DFT results

[r²SCAN+rVV10] amorphous LaAlO3, reaction La-O + H2O → La-OH + H-O of one molecule with one La-O bond, at one 2.48 Å bond picked as typical, with the attacked La bonded to 8 O, and the leaving O to 4 La at angles of 94°, 98° and 147° to the bond, before the molecule comes (remark: a learned potential made the glass): attacked-La Bader charge = 2.15 e, leaving O Bader charge = -1.36 e
[r²SCAN+rVV10] amorphous La2Si2O7 network, reaction La-O + H2O → La-OH + H-O of one molecule with one La-O bond, at one 2.64 Å bond picked as typical, with the attacked La bonded to 8 O, and the leaving O to 1 Si and 3 La at angles of 94°, 98° and 113° to the bond, in the product (remark: a learned potential made the glass; other bonds change too; the attacked bond doesn't fully break): attacked-La Bader charge = 2.23 e, leaving O Bader charge = -1.52 e, Bader charge on the O atom of the molecule = -1.36 e, partial charge (Bader) on the transferred H = 0.66 e